Calculated properties

[DFT (PBE)] antifluorite diberyllium boride [Fm-3m, No. 225], (111) surface, 10.6-Å-thick slab: WF = 4.52 eV
[DFT (PBE)] hcp iron [P63/mmc, No. 194], (0001) surface, 5.7-Å-thick slab (remark: doubtful): WF = 5.08 eV; vs experiment: Fe (β, Im-3m): work function = 4.62 eV (relatively uncertain, photoemission)